Simulation summary

Task: estimate the r2SCAN with HSE06 band edges result for substitutional potassium on the barium site (K_Ba) in BaSnF6 (barium hexafluorostannate) in R-3, No. 148 (remark: further charges may be stable).
Answer: emission width at 300 K (electron capture at charge 0) 1.00 eV

Q: What does DFT-r2SCAN give for the (111) surface of half-Heusler TiPtGe in F-43m (ending in Ti over Pt, from the bulk band edges)?
A: The electron affinity is 2.77 eV.

Q: What does r2SCAN+rVV10 give for a (103)-oriented surface of HgAg2SiSe4 in I-42m, No. 121 (Se-terminated, with Si beneath, from the bulk band edges)?
A: The ionization energy is 5.61 eV.

Q: What does DFT-r2SCAN give for a random substitutional alloy of Co2Fe0.5Hf0.5Al in Fm-3m, No. 225?
A: The volume is 12.5 Å³/atom.

Task: estimate the CCSD(T) embedded in RPA+ result for interstitial hydrogen diffusion in zincblende boron nitride (singly positive) (remark: this method missed its lab check).
Answer: migration barrier (in all three dimensions) 0.39 eV

Q: What does DFT-r2SCAN give for Si as a dilute alloying solute in AlB2-type yttrium diboride (remark: it replaces B)?
A: The heat of solution at saturation is 0.98 eV, the change of volume is 9.1 Å³ per solute atom and the strongest binding with a neighbouring vacancy is -0.13 eV.

Q: What does DFT-HSE06 give for a pair made of substitutional silicon on the aluminum site and substitutional fluorine on the oxygen site (Si_Al–F_O) in rhombohedral perovskite lanthanum aluminate?
A: The binding energy (positive if they attract) (F_O(+1) + Si_Al(+1) → F_O–Si_Al(+2)) is -0.25 eV.

Task: estimate the DFT-HSE06 result for a pair made of an oxygen interstitial and substitutional fluorine on the oxygen site (O_i–F_O) in o-hafnium oxide in Pca21, No. 29 (remark: the host may rearrange around F_O–O_i(0)).
Answer: binding energy (positive if they attract) (between neutral defects) 3.39 eV

Task: estimate the DFT-HSE06 result for substitutional zirconium on the scandium site (Zr_Sc) in Sc2GeTe4 in C2/m, No. 12.
Answer: transition level above valence band (+1/0) 0.80 eV and transition level below conduction band (+1/0) 0.00 eV

Task: estimate the r2SCAN+U result for a (100)-oriented surface of BaMnF4 (barium manganese fluoride) in Cmc21, No. 36 (terminated by a half layer of BaMnF4, with BaMnF4 beneath).
Answer: surface energy 0.59 J/m2

Task: estimate the r2SCAN+rVV10 with HSE06 band edges result for substitutional fluorine on the selenium site (F_Se) in AgLaSrSe2S in Cmcm, No. 63 (remark: further charges may be stable).
Answer: emission width at 300 K (hole capture at charge -1) 0.43 eV

Task: estimate the r2SCAN with HSE06 band edges result for a fluorine-site vacancy (V_F) in SrCF in C2/m, No. 12 (in the growth that favours it most).
Answer: formation energy with Fermi level at valence band top (charge +1) -3.35 eV, formation energy with Fermi level at valence band top (charge 0) 0.57 eV and formation energy with Fermi level at valence band top (charge -1) 6.13 eV